Relaxed structures from a DFT study of an adatom of N on free-standing monolayer 1T-PtS2

They can include metastable forms and reference structures, such as a clean host or a free molecule. Learned potentials proposed many of the starting structures, and made any amorphous part.

A slab (NPt25S50, net moment 1 μB), relaxed in HSE06:
76
Lattice="17.6268 0 0 -8.8134 15.2653 0 0 0 18" pbc="T T F"
S 1.796 1.038 7.425
S 5.306 1.027 7.389
S 8.823 1.036 7.407
S 3.54 4.077 7.389
S 7.085 4.091 7.411
S 1.74 7.105 7.419
S 5.307 7.122 7.403
S -0.033 10.159 7.431
S 3.5 10.159 7.413
S -1.786 13.219 7.421
S 1.73 13.22 7.42
S 12.396 1.004 7.513
S -0.031 4.041 7.493
S 14.124 4.023 7.535
S 10.614 4.073 7.48
S -1.785 7.101 7.47
S 12.337 7.12 7.492
S 8.836 7.159 7.481
S -3.553 10.166 7.468
S 7.071 10.214 7.484
S 10.55 10.212 7.524
S -5.318 13.216 7.484
S 5.213 13.211 7.457
S 15.902 0.926 7.676
S 8.77 13.314 7.653
Pt 7.056 0.004 8.627
Pt 5.31 3.066 8.615
Pt 3.531 6.108 8.625
Pt 1.739 9.14 8.644
Pt 5.272 9.151 8.642
Pt -0.029 12.199 8.649
Pt 3.564 0.014 8.658
Pt 12.347 3.03 8.737
Pt 1.798 3.077 8.659
Pt 8.823 3.057 8.66
Pt -0.008 6.094 8.681
Pt 7.058 6.115 8.657
Pt 10.578 6.109 8.712
Pt 14.097 6.089 8.717
Pt -1.781 9.146 8.679
Pt 8.798 9.182 8.731
Pt 12.324 9.161 8.713
Pt -3.536 12.208 8.68
Pt 3.464 12.179 8.665
Pt 6.95 12.227 8.735
Pt 1.745 15.255 8.654
Pt 15.876 3.023 8.787
Pt -7.063 12.233 8.77
Pt 5.225 15.175 8.782
Pt 0.125 0.056 8.899
S 7.052 2.037 9.853
S 10.551 2.011 9.91
S 3.572 2.06 9.857
S -1.756 5.097 9.946
S 1.79 5.107 9.88
S 5.29 5.091 9.851
S 8.801 5.084 9.905
S 12.331 5.075 9.947
S -3.534 8.135 9.922
S -0.007 8.134 9.89
S 3.513 8.131 9.856
S 7.015 8.139 9.901
S 10.563 8.143 9.947
S 5.206 11.146 9.896
S -5.278 11.193 9.939
S -1.772 11.187 9.892
S 1.713 11.162 9.883
N 6.442 13.831 9.95
S -0.018 14.242 9.861
S 3.425 14.189 9.924
S -3.495 14.259 9.879
S 14.085 1.986 10.005
S 0.103 2.144 10.01
S 8.753 11.227 9.975
S -6.897 14.268 10.002
S 7.559 14.709 10.611

A slab (NPt25S50, charge -1), relaxed in r2SCAN+rVV10:
76
Lattice="17.6178 0 0 -8.8089 15.2574 0 0 0 18" pbc="T T F"
S 5.319 1.039 7.357
S 8.817 1.046 7.381
S 12.347 1.043 7.44
S 1.834 1.059 7.363
S 3.56 4.087 7.357
S 7.091 4.094 7.397
S -1.783 7.097 7.433
S 1.747 7.1 7.389
S 5.315 7.113 7.383
S 3.504 10.14 7.376
S -3.554 10.164 7.433
S -0.031 10.153 7.389
S 7.079 10.17 7.442
S -1.786 13.22 7.388
S 1.725 13.221 7.375
S 5.214 13.182 7.388
S -0.023 4.044 7.455
S 14.113 4.023 7.502
S 10.609 4.078 7.466
S 8.836 7.149 7.467
S 12.328 7.117 7.473
S 10.541 10.21 7.503
S -5.317 13.215 7.454
S 15.913 0.925 7.624
S 8.757 13.319 7.623
Pt 3.567 0.019 8.642
Pt 7.057 0.006 8.622
Pt 1.8 3.079 8.642
Pt 5.314 3.067 8.614
Pt 3.534 6.108 8.623
Pt 1.74 9.136 8.63
Pt 5.274 9.148 8.638
Pt -0.026 12.196 8.629
Pt 3.465 12.172 8.629
Pt 1.75 15.25 8.637
Pt 12.348 3.028 8.73
Pt 8.825 3.057 8.665
Pt -0.005 6.092 8.668
Pt 7.061 6.114 8.666
Pt 10.579 6.108 8.722
Pt 14.094 6.086 8.708
Pt -1.779 9.144 8.661
Pt 8.797 9.179 8.731
Pt 12.319 9.162 8.708
Pt -3.535 12.206 8.667
Pt 6.937 12.229 8.705
Pt 5.251 15.151 8.705
Pt 15.874 3.015 8.762
Pt 10.549 12.238 8.761
Pt 0.13 0.074 8.873
S 7.053 2.033 9.874
S 10.558 2.003 9.922
S 3.57 2.061 9.861
S 1.787 5.108 9.893
S 5.287 5.091 9.875
S 8.805 5.083 9.936
S -3.525 8.136 9.932
S -0.008 8.134 9.896
S 3.505 8.132 9.874
S 7.014 8.142 9.924
S -1.768 11.183 9.896
S 1.715 11.161 9.88
S 5.199 11.151 9.894
N 6.424 13.881 9.879
S -0.014 14.226 9.873
S 3.447 14.184 9.893
S -3.491 14.25 9.892
S 14.098 1.946 9.98
S 0.107 2.142 10.001
S -1.751 5.091 9.95
S 12.342 5.076 9.975
S 10.568 8.15 9.976
S -5.275 11.195 9.95
S 8.735 11.236 9.981
S -6.9 14.277 10
S 7.641 14.582 10.643

A slab (NPt25S50, charge -1), relaxed in r2SCAN+rVV10:
76
Lattice="17.6178 0 0 -8.8089 15.2574 0 0 0 18" pbc="T T F"
S 8.807 1.044 7.417
S 12.312 1.037 7.404
S 5.322 1.075 7.445
S 10.538 4.089 7.424
S 14.068 4.079 7.404
S -1.753 7.108 7.43
S 12.31 7.111 7.416
S 10.541 10.114 7.444
S -3.517 10.163 7.434
S 0.019 10.163 7.431
S -1.75 13.224 7.435
S 1.778 13.225 7.43
S 15.831 1.034 7.468
S 0.019 4.048 7.51
S 3.5 4.034 7.542
S 7.017 4.086 7.486
S 1.774 7.106 7.47
S 5.285 7.122 7.501
S 8.78 7.139 7.486
S 3.543 10.17 7.47
S 7.066 10.212 7.541
S -5.271 13.217 7.543
S 5.314 13.22 7.509
S 1.701 0.933 7.726
S 8.852 13.321 7.725
Pt 7.065 0.005 8.679
Pt 10.564 0.01 8.664
Pt 14.05 0.018 8.704
Pt 8.798 3.062 8.691
Pt 12.308 3.067 8.657
Pt 15.82 3.083 8.704
Pt 0 6.103 8.711
Pt 3.519 6.098 8.743
Pt 7.038 6.11 8.747
Pt 10.558 6.109 8.69
Pt 14.084 6.107 8.664
Pt -1.749 9.145 8.674
Pt 12.338 9.138 8.679
Pt 1.77 9.152 8.7
Pt 5.289 9.163 8.743
Pt -3.482 12.184 8.712
Pt 0.016 12.203 8.674
Pt 3.525 12.209 8.711
Pt 1.743 3.038 8.826
Pt 5.28 3.049 8.761
Pt 8.81 9.163 8.76
Pt -6.982 12.197 8.824
Pt 7.051 12.232 8.825
Pt -5.244 15.207 8.825
Pt 17.484 0.079 8.964
S 10.564 2.038 9.912
S 14.045 2.064 9.922
S -1.788 5.118 9.941
S 12.328 5.092 9.912
S -3.51 8.13 9.918
S 0 8.143 9.937
S -1.717 11.165 9.931
S 1.758 11.188 9.936
S 0.015 14.235 9.919
S 3.484 14.25 9.941
S 3.544 2.015 10.045
S 7.067 2.021 9.953
S 1.749 5.116 9.997
S 5.276 5.092 10.008
S 8.812 5.086 9.96
S 3.516 8.143 9.968
S 7.039 8.145 10.007
S 10.593 8.129 9.952
S -5.207 11.114 9.969
S 5.254 11.187 9.996
S 8.838 11.183 10.044
S -3.418 14.212 9.969
S -0.106 2.163 10.075
S 6.884 14.27 10.074
S -6.604 13.986 10.325
N -7.917 14.744 10.596

A slab (NPt25S50, charge -1), relaxed in HSE06:
76
Lattice="17.6268 0 0 -8.8134 15.2653 0 0 0 18" pbc="T T F"
S 5.32 1.038 7.386
S 8.816 1.045 7.411
S 1.843 1.063 7.379
S 3.559 4.088 7.386
S 7.092 4.094 7.428
S 1.745 7.1 7.413
S 5.313 7.112 7.411
S 3.5 10.141 7.395
S -0.037 10.155 7.41
S -1.792 13.226 7.413
S 1.72 13.226 7.396
S 5.211 13.185 7.408
S 12.347 1.04 7.466
S -0.026 4.044 7.477
S 14.114 4.023 7.527
S 10.609 4.078 7.496
S -1.789 7.098 7.456
S 8.836 7.149 7.495
S 12.328 7.117 7.498
S -3.561 10.166 7.455
S 7.075 10.172 7.464
S 10.542 10.211 7.526
S -5.324 13.221 7.477
S 15.914 0.924 7.642
S 8.758 13.319 7.642
Pt 3.565 0.018 8.645
Pt 7.056 0.004 8.629
Pt 1.798 3.078 8.645
Pt 5.312 3.067 8.622
Pt 3.531 6.109 8.629
Pt 1.735 9.138 8.63
Pt 5.271 9.151 8.64
Pt -0.031 12.199 8.63
Pt 3.461 12.175 8.628
Pt 1.747 15.254 8.641
Pt 12.35 3.025 8.736
Pt 8.826 3.056 8.675
Pt -0.01 6.092 8.67
Pt 7.059 6.115 8.675
Pt 10.58 6.108 8.73
Pt 14.097 6.087 8.712
Pt -1.785 9.146 8.662
Pt 8.795 9.183 8.736
Pt 12.32 9.164 8.712
Pt -3.542 12.21 8.669
Pt 6.933 12.236 8.709
Pt 5.25 15.151 8.71
Pt 15.877 3.014 8.763
Pt 10.549 12.243 8.762
Pt 0.125 0.072 8.864
S 3.566 2.059 9.847
S 7.052 2.03 9.863
S 10.561 1.998 9.909
S -1.756 5.091 9.932
S 1.781 5.109 9.877
S 5.284 5.092 9.863
S 8.805 5.083 9.926
S -3.531 8.138 9.914
S -0.014 8.136 9.876
S 3.501 8.137 9.857
S 7.011 8.147 9.908
S -5.282 11.199 9.932
S -1.774 11.185 9.876
S 1.71 11.164 9.86
S 5.194 11.157 9.873
N 6.43 13.889 9.852
S -0.016 14.228 9.858
S 3.446 14.184 9.873
S -3.498 14.252 9.877
S 14.102 1.944 9.962
S 0.102 2.135 9.977
S 12.345 5.077 9.961
S 10.569 8.152 9.96
S 8.735 11.24 9.961
S -6.913 14.285 9.976
S 7.643 14.589 10.621

A slab (NPt25S50, charge -2, net moment 1 μB), relaxed in r2SCAN+rVV10:
76
Lattice="17.6178 0 0 -8.8089 15.2574 0 0 0 18" pbc="T T F"
S 8.806 1.041 7.423
S 12.315 1.033 7.4
S 10.538 4.091 7.43
S 14.07 4.074 7.397
S -1.748 7.111 7.417
S 1.749 7.131 7.437
S 12.332 7.125 7.389
S 10.537 10.117 7.446
S -3.514 10.161 7.424
S 0.022 10.154 7.419
S -1.749 13.209 7.416
S 1.783 13.225 7.428
S 15.836 1.03 7.471
S 5.315 1.074 7.458
S 0.026 4.046 7.513
S 7.015 4.087 7.498
S 5.288 7.12 7.518
S 8.772 7.141 7.49
S 3.55 10.169 7.473
S -5.271 13.219 7.549
S 5.319 13.217 7.513
S 3.501 4.034 7.562
S 7.066 10.213 7.551
S 1.703 0.931 7.738
S 8.855 13.321 7.736
Pt 10.566 0.008 8.664
Pt 14.052 0.017 8.705
Pt 8.801 3.061 8.696
Pt 12.31 3.067 8.654
Pt 15.823 3.085 8.702
Pt 0.013 6.101 8.706
Pt 10.566 6.111 8.69
Pt 14.075 6.104 8.653
Pt -1.746 9.143 8.664
Pt 1.774 9.148 8.696
Pt 12.338 9.135 8.671
Pt -3.478 12.186 8.709
Pt 0.016 12.209 8.669
Pt 3.527 12.207 8.713
Pt -1.741 15.252 8.683
Pt 1.743 3.037 8.839
Pt 5.281 3.051 8.774
Pt 3.509 6.101 8.755
Pt 7.041 6.107 8.758
Pt 5.29 9.162 8.754
Pt 8.811 9.161 8.766
Pt -6.978 12.196 8.832
Pt 7.052 12.231 8.835
Pt -5.241 15.206 8.837
Pt 17.486 0.078 8.976
S 10.569 2.035 9.917
S 14.048 2.064 9.92
S -1.794 5.12 9.936
S 12.332 5.083 9.917
S -3.51 8.126 9.904
S 0.005 8.141 9.925
S 10.599 8.126 9.95
S -1.713 11.165 9.919
S 1.757 11.186 9.937
S 0.023 14.24 9.928
S 3.486 14.25 9.942
S 7.071 2.036 9.967
S 1.746 5.115 10.008
S 5.317 5.072 10.04
S 8.791 5.068 9.981
S 3.512 8.147 9.975
S 7.044 8.143 10.018
S -5.203 11.108 9.97
S 5.254 11.189 10.006
S -3.413 14.21 9.977
S 3.549 2.014 10.06
S -0.113 2.164 10.083
S 8.841 11.182 10.054
S 6.883 14.271 10.083
S -6.601 13.984 10.333
N -7.917 14.741 10.611

A slab (NPt25S50, charge -2, net moment 1 μB), relaxed in r2SCAN+rVV10:
76
Lattice="17.6178 0 0 -8.8089 15.2574 0 0 0 18" pbc="T T F"
S 5.316 1.04 7.351
S 8.82 1.033 7.364
S 12.353 1.046 7.44
S 1.831 1.058 7.364
S 3.56 4.087 7.357
S 7.094 4.091 7.407
S -1.785 7.093 7.435
S 1.747 7.096 7.384
S 5.313 7.113 7.393
S 3.498 10.149 7.358
S -3.516 10.181 7.402
S -0.046 10.158 7.375
S 7.084 10.173 7.449
S -1.788 13.202 7.371
S 1.723 13.219 7.363
S 5.219 13.183 7.392
S -0.024 4.042 7.457
S 14.115 4.022 7.51
S 10.614 4.084 7.471
S 8.839 7.149 7.48
S 12.326 7.114 7.488
S 10.538 10.209 7.518
S -5.32 13.212 7.457
S 15.913 0.923 7.63
S 8.756 13.316 7.635
Pt 3.57 0.017 8.641
Pt 7.061 0.017 8.614
Pt 1.802 3.08 8.645
Pt 5.315 3.065 8.616
Pt 3.533 6.109 8.627
Pt 1.751 9.132 8.623
Pt 5.264 9.149 8.641
Pt -0.03 12.193 8.618
Pt 3.466 12.169 8.625
Pt 1.751 15.251 8.629
Pt 8.823 3.048 8.668
Pt 12.347 3.028 8.736
Pt -0.005 6.093 8.668
Pt 7.06 6.111 8.675
Pt 10.58 6.109 8.735
Pt 14.094 6.086 8.716
Pt -1.785 9.143 8.658
Pt 8.8 9.177 8.744
Pt 12.323 9.164 8.719
Pt -3.54 12.199 8.664
Pt 6.936 12.228 8.716
Pt 5.251 15.149 8.712
Pt 15.875 3.015 8.769
Pt 10.55 12.238 8.772
Pt 0.133 0.075 8.878
S 7.045 2.043 9.89
S 10.556 1.998 9.922
S 3.571 2.058 9.862
S 1.785 5.108 9.894
S 5.287 5.088 9.886
S -3.518 8.136 9.938
S -0.006 8.137 9.893
S 3.512 8.121 9.89
S 7.021 8.133 9.937
S 5.193 11.147 9.897
S -1.77 11.181 9.887
S 1.714 11.159 9.867
N 6.423 13.882 9.892
S -0.014 14.227 9.859
S 3.442 14.182 9.892
S -3.485 14.252 9.886
S 14.098 1.945 9.988
S 0.11 2.144 10.007
S -1.746 5.09 9.957
S 8.802 5.096 9.953
S 12.342 5.072 9.987
S 10.526 8.123 10.013
S -5.272 11.199 9.957
S 8.734 11.234 9.993
S -6.894 14.284 10.007
S 7.644 14.588 10.649

A slab (NPt25S50, net moment 1 μB), relaxed in r2SCAN+rVV10:
76
Lattice="17.6178 0 0 -8.8089 15.2574 0 0 0 18" pbc="T T F"
S 5.31 1.034 7.311
S 8.823 1.039 7.334
S 3.551 4.082 7.311
S 7.087 4.093 7.343
S 1.745 7.104 7.344
S 5.31 7.122 7.335
S 3.502 10.145 7.327
S -1.784 13.217 7.343
S 1.727 13.218 7.326
S 5.212 13.181 7.322
S 1.763 1.018 7.381
S 12.369 1.034 7.398
S 14.117 4.031 7.45
S -0.025 4.051 7.406
S 10.613 4.077 7.41
S -1.779 7.103 7.395
S 12.333 7.121 7.423
S 8.837 7.154 7.41
S -3.547 10.165 7.394
S -0.029 10.155 7.353
S 7.079 10.195 7.399
S -5.313 13.211 7.406
S 15.914 0.948 7.549
S 10.549 10.211 7.45
S 8.778 13.308 7.55
Pt 3.563 0.018 8.597
Pt 7.056 0.007 8.572
Pt 1.796 3.077 8.597
Pt 5.312 3.067 8.565
Pt 8.825 3.058 8.609
Pt -0.004 6.096 8.625
Pt 3.534 6.107 8.573
Pt 7.061 6.115 8.61
Pt -1.776 9.147 8.625
Pt 1.743 9.138 8.587
Pt 5.276 9.151 8.588
Pt -3.532 12.207 8.625
Pt -0.024 12.198 8.587
Pt 3.467 12.173 8.579
Pt 6.95 12.22 8.646
Pt 5.249 15.168 8.645
Pt 1.754 15.252 8.587
Pt -1.746 3.027 8.711
Pt 12.348 3.032 8.675
Pt 10.579 6.108 8.665
Pt 14.095 6.091 8.662
Pt 8.8 9.178 8.676
Pt 12.322 9.161 8.662
Pt -7.061 12.233 8.712
Pt 0.119 0.069 8.824
N 6.559 13.959 9.698
S 7.054 2.037 9.822
S 3.571 2.062 9.822
S 1.793 5.101 9.839
S 5.291 5.09 9.823
S 3.516 8.13 9.821
S 1.723 11.167 9.836
S 5.203 11.155 9.847
S -0.01 14.237 9.821
S 3.453 14.187 9.847
S -3.495 14.26 9.839
S 10.559 2.008 9.87
S 14.097 1.953 9.931
S -1.752 5.091 9.907
S 8.804 5.083 9.877
S 12.336 5.075 9.919
S -3.527 8.136 9.89
S -0.002 8.134 9.857
S 7.018 8.141 9.871
S 10.563 8.147 9.919
S -5.275 11.195 9.907
S -1.766 11.189 9.857
S 8.739 11.233 9.932
S 0.097 2.145 9.961
S -6.903 14.27 9.961
S 7.654 14.59 10.689

A slab (NPt25S50, net moment 1 μB), relaxed in HSE06:
76
Lattice="17.6268 0 0 -8.8134 15.2653 0 0 0 18" pbc="T T F"
S 5.307 1.031 7.324
S 8.824 1.036 7.345
S 3.547 4.08 7.323
S 5.31 7.123 7.344
S 3.501 10.149 7.335
S 1.726 13.223 7.336
S 5.214 13.188 7.332
S 1.759 1.015 7.392
S 12.375 1.028 7.413
S -0.027 4.05 7.42
S 7.088 4.091 7.353
S 10.617 4.076 7.421
S -1.783 7.104 7.407
S 1.742 7.106 7.354
S 12.338 7.123 7.435
S 8.839 7.155 7.42
S -3.552 10.169 7.407
S -0.032 10.158 7.362
S 7.078 10.203 7.411
S -5.319 13.216 7.42
S -1.788 13.221 7.354
S 14.123 4.032 7.464
S 10.553 10.214 7.462
S 15.919 0.949 7.562
S 8.782 13.312 7.561
Pt 3.561 0.015 8.591
Pt 7.057 0.005 8.562
Pt 1.793 3.076 8.591
Pt 5.311 3.066 8.554
Pt 8.827 3.057 8.599
Pt -0.006 6.097 8.617
Pt 3.533 6.108 8.561
Pt 7.061 6.115 8.598
Pt -1.779 9.149 8.615
Pt 1.741 9.141 8.575
Pt 5.276 9.154 8.576
Pt -3.536 12.211 8.617
Pt -0.026 12.202 8.576
Pt 3.467 12.178 8.568
Pt 6.952 12.226 8.639
Pt 5.252 15.172 8.64
Pt 1.752 15.257 8.577
Pt -1.749 3.027 8.705
Pt 12.352 3.03 8.667
Pt 10.582 6.109 8.655
Pt 14.1 6.092 8.655
Pt 8.801 9.181 8.665
Pt 12.326 9.164 8.654
Pt -7.067 12.237 8.704
Pt 0.116 0.067 8.819
N 6.572 13.97 9.667
S 7.055 2.036 9.791
S 10.561 2.006 9.839
S 3.57 2.061 9.794
S 1.791 5.101 9.81
S 5.291 5.091 9.79
S 8.804 5.083 9.845
S -0.004 8.137 9.826
S 3.515 8.133 9.789
S 7.018 8.143 9.838
S -1.768 11.193 9.826
S 1.722 11.17 9.804
S 5.204 11.16 9.815
S -0.012 14.242 9.79
S 3.454 14.191 9.816
S -3.5 14.265 9.81
S 14.101 1.953 9.903
S 0.094 2.139 9.933
S -1.754 5.093 9.879
S 12.339 5.076 9.889
S -3.531 8.138 9.861
S 10.565 8.148 9.888
S -5.28 11.199 9.878
S 8.742 11.235 9.901
S -6.914 14.276 9.932
S 7.655 14.594 10.677

A slab (NPt25S50, charge +1, net moment 2 μB), relaxed in HSE06:
76
Lattice="17.6268 0 0 -8.8134 15.2653 0 0 0 18" pbc="T T F"
S 8.795 1.028 7.435
S 12.339 1.02 7.423
S 10.55 4.089 7.419
S 14.102 4.074 7.423
S 12.323 7.138 7.434
S 7.006 4.078 7.497
S -1.743 7.123 7.466
S 1.775 7.117 7.528
S 5.277 7.133 7.531
S 8.787 7.163 7.496
S -3.518 10.195 7.497
S 0.017 10.17 7.493
S 3.54 10.174 7.528
S -1.772 13.219 7.497
S 1.775 13.217 7.466
S 5.224 1.013 7.568
S 15.916 0.991 7.551
S 3.49 4.041 7.589
S 0.037 4.052 7.556
S 7.061 10.227 7.588
S 10.551 10.239 7.567
S 5.325 13.212 7.556
S -5.291 13.234 7.654
S 1.717 0.949 7.799
S 8.853 13.308 7.799
Pt 12.322 3.066 8.64
Pt 7.07 0.008 8.703
Pt 10.572 0.01 8.659
Pt 14.067 0.015 8.718
Pt 8.808 3.063 8.671
Pt 15.837 3.08 8.717
Pt -0.001 6.111 8.737
Pt 7.045 6.112 8.733
Pt 10.567 6.111 8.671
Pt 14.093 6.109 8.659
Pt 12.344 9.143 8.702
Pt -1.752 9.152 8.705
Pt 1.768 9.159 8.738
Pt 0.014 12.211 8.705
Pt 3.523 12.215 8.736
Pt 5.286 3.054 8.776
Pt 3.523 6.108 8.769
Pt 5.288 9.165 8.769
Pt 8.815 9.165 8.774
Pt -3.486 12.192 8.781
Pt 1.747 3.06 8.872
Pt -7.005 12.172 8.93
Pt 7.039 12.227 8.871
Pt -5.228 15.249 8.929
Pt 17.495 0.079 9.03
S 7.09 2.036 9.944
S 10.574 2.049 9.873
S 14.048 2.069 9.907
S -1.805 5.109 9.919
S 8.828 5.083 9.916
S 12.328 5.088 9.873
S -3.53 8.122 9.902
S -0.009 8.145 9.947
S 10.597 8.112 9.943
S 1.757 11.204 9.947
S 0.017 14.265 9.902
S 3.489 14.278 9.919
S 1.75 5.131 10.011
S 5.304 5.089 9.98
S 3.524 8.145 9.978
S 7.061 8.132 9.979
S -5.202 11.096 10.033
S -1.717 11.171 9.954
S 5.248 11.189 10.011
S -3.395 14.226 10.033
S 3.557 2.058 10.095
S -0.109 2.184 10.107
S 8.811 11.159 10.095
S 6.87 14.273 10.107
S -6.506 13.936 10.485
N -7.832 14.703 10.581

A slab (NPt25S50, net moment 1 μB), relaxed in HSE06:
76
Lattice="17.6268 0 0 -8.8134 15.2653 0 0 0 18" pbc="T T F"
S 10.577 4.032 7.41
S -0.002 4.104 7.41
S 3.535 4.106 7.418
S 7.063 4.055 7.406
S 14.091 4.057 7.4
S 8.814 7.106 7.388
S 12.338 7.11 7.388
S -1.766 7.155 7.417
S 1.765 7.165 7.429
S 5.292 7.153 7.42
S 10.578 10.14 7.426
S 5.248 0.976 7.514
S 8.797 0.985 7.482
S 12.358 0.982 7.482
S 15.887 0.983 7.484
S 1.784 1.093 7.457
S -3.534 10.221 7.493
S -0.007 10.211 7.471
S 3.531 10.209 7.469
S 7.056 10.212 7.485
S -1.813 13.236 7.537
S 1.761 13.236 7.495
S 5.333 13.237 7.526
S -5.385 13.244 7.676
S 8.91 13.229 7.655
Pt -1.761 3.073 8.639
Pt -0.003 6.139 8.641
Pt 3.53 6.14 8.647
Pt 7.052 6.102 8.626
Pt 10.577 6.083 8.614
Pt 14.101 6.102 8.622
Pt 7.028 0.007 8.739
Pt 10.578 -0.001 8.715
Pt 14.13 0.005 8.732
Pt 0.064 0.084 8.736
Pt 8.813 3.045 8.66
Pt 12.344 3.044 8.656
Pt 1.765 3.125 8.662
Pt 5.289 3.075 8.653
Pt 8.807 9.121 8.659
Pt 12.343 9.119 8.659
Pt -1.768 9.174 8.681
Pt 1.762 9.184 8.679
Pt 5.291 9.173 8.68
Pt -0.011 12.226 8.72
Pt 3.535 12.226 8.716
Pt 3.478 0.1 8.782
Pt -3.555 12.219 8.789
Pt 7.077 12.215 8.772
Pt 10.565 12.079 8.9
S 12.341 5.088 9.849
S 0 2.135 9.895
S 7.042 2.072 9.911
S 10.579 2.052 9.906
S 14.119 2.071 9.9
S 3.524 2.153 9.922
S -1.764 5.106 9.853
S 5.293 5.109 9.859
S 8.815 5.089 9.852
S 1.761 5.15 9.88
S -3.521 8.11 9.879
S 7.046 8.11 9.879
S 10.575 8.09 9.857
S -0.002 8.153 9.889
S 3.525 8.155 9.892
S -1.758 11.186 9.947
S 1.763 11.207 9.924
S 5.283 11.188 9.941
S -0.007 14.264 9.949
S 3.535 14.26 9.949
S -5.244 11.052 10.011
S 8.757 11.054 10.004
S -3.56 14.289 10.006
S 7.11 14.287 9.977
N -7.106 14.988 9.954
S -6.907 13.579 10.612

A slab (NPt25S50, charge -1), relaxed in HSE06:
76
Lattice="17.6268 0 0 -8.8134 15.2653 0 0 0 18" pbc="T T F"
S 8.814 1.045 7.44
S 12.32 1.037 7.427
S 10.546 4.091 7.448
S 14.078 4.081 7.427
S 12.319 7.114 7.441
S 0.02 10.168 7.449
S 1.781 13.232 7.45
S 15.839 1.035 7.487
S 5.332 1.077 7.466
S 0.021 4.049 7.53
S 7.025 4.09 7.51
S -1.752 7.111 7.45
S 1.778 7.109 7.49
S 5.291 7.125 7.524
S 8.787 7.142 7.511
S 10.549 10.114 7.467
S -3.518 10.168 7.456
S 3.548 10.176 7.49
S -1.749 13.231 7.455
S 5.32 13.227 7.53
S 3.505 4.037 7.564
S 7.072 10.216 7.564
S -5.272 13.223 7.565
S 1.705 0.936 7.744
S 8.858 13.325 7.744
Pt 7.072 0.005 8.681
Pt 10.572 0.009 8.665
Pt 14.062 0.018 8.704
Pt 8.806 3.063 8.693
Pt 12.318 3.068 8.659
Pt 15.832 3.083 8.704
Pt 0.002 6.105 8.71
Pt 3.523 6.101 8.745
Pt 10.566 6.112 8.694
Pt 14.094 6.109 8.665
Pt -5.28 9.142 8.681
Pt -1.748 9.149 8.672
Pt 1.773 9.156 8.697
Pt 5.293 9.168 8.745
Pt -3.483 12.19 8.712
Pt 0.018 12.208 8.672
Pt 3.53 12.215 8.71
Pt 1.747 3.039 8.826
Pt 5.286 3.051 8.762
Pt 7.043 6.113 8.751
Pt 8.816 9.166 8.763
Pt -6.983 12.202 8.824
Pt 7.057 12.238 8.826
Pt -5.243 15.215 8.823
Pt 17.499 0.077 8.964
S 7.074 2.022 9.934
S 10.573 2.038 9.894
S 14.056 2.064 9.903
S -1.785 5.119 9.921
S 8.82 5.088 9.943
S 12.338 5.094 9.894
S -3.506 8.134 9.9
S 0.003 8.148 9.914
S 3.519 8.148 9.948
S 10.602 8.133 9.935
S -1.716 11.17 9.909
S 1.761 11.193 9.914
S -3.421 14.218 9.949
S 0.018 14.239 9.899
S 3.49 14.256 9.921
S 3.55 2.018 10.023
S 1.752 5.119 9.977
S 5.28 5.097 9.991
S 7.042 8.149 9.991
S -5.208 11.123 9.95
S 5.257 11.193 9.977
S 8.843 11.187 10.024
S -0.102 2.16 10.052
S 6.894 14.278 10.053
S -6.607 13.994 10.303
N -7.912 14.748 10.573

A slab (NPt25S50, charge +1, net moment 2 μB), relaxed in rev-vdW-DF2:
76
Lattice="17.756 0 0 -8.878 15.3771 0 0 0 18" pbc="T T F"
S -0.001 4.131 7.333
S 3.553 4.131 7.333
S 7.105 4.083 7.328
S 10.654 4.061 7.322
S 14.202 4.083 7.329
S -1.778 7.202 7.339
S 5.329 7.202 7.338
S 8.878 7.16 7.308
S 12.429 7.161 7.309
S 5.286 0.972 7.426
S 8.858 0.984 7.397
S 12.45 0.984 7.397
S 16.023 0.972 7.426
S 1.776 1.105 7.364
S 1.775 7.212 7.356
S 10.654 10.247 7.387
S -3.556 10.287 7.402
S -0.006 10.277 7.393
S 3.557 10.277 7.392
S 7.107 10.287 7.4
S -1.821 13.327 7.444
S 1.775 13.326 7.41
S 5.372 13.327 7.442
S -5.415 13.327 7.559
S 8.966 13.327 7.558
Pt -1.773 3.085 8.581
Pt 1.776 3.145 8.603
Pt 5.324 3.085 8.58
Pt 8.874 3.062 8.59
Pt 12.434 3.062 8.59
Pt 7.105 6.144 8.563
Pt 10.654 6.124 8.552
Pt 14.202 6.144 8.564
Pt -0.005 6.179 8.587
Pt 3.556 6.179 8.587
Pt -1.781 9.236 8.621
Pt 1.776 9.246 8.623
Pt 5.332 9.236 8.62
Pt 8.876 9.186 8.595
Pt 12.431 9.186 8.596
Pt 1.776 15.371 8.649
Pt 7.076 -0.001 8.671
Pt 14.232 -0.001 8.671
Pt 0.057 0.082 8.694
Pt 3.494 0.082 8.693
Pt -3.577 12.306 8.71
Pt -0.009 12.311 8.656
Pt 3.56 12.311 8.655
Pt 7.128 12.306 8.708
Pt 10.653 12.172 8.811
S -1.783 5.133 9.813
S 5.334 5.133 9.812
S 8.882 5.118 9.808
S 12.425 5.118 9.809
S 1.776 5.181 9.844
S 10.653 8.144 9.825
S -3.558 8.171 9.836
S 7.108 8.171 9.834
N -7.102 14.951 9.838
S 7.091 2.08 9.864
S 10.654 2.064 9.858
S 14.216 2.079 9.864
S 0.006 2.151 9.877
S 3.546 2.151 9.877
S -0.005 8.208 9.854
S 3.557 8.209 9.854
S -1.775 11.269 9.902
S 1.776 11.287 9.885
S 5.326 11.269 9.901
S -0.011 14.365 9.903
S 3.563 14.364 9.902
S -5.271 11.149 9.969
S 8.821 11.149 9.968
S -3.608 14.382 9.952
S 7.159 14.382 9.951
S -7.101 13.621 10.692
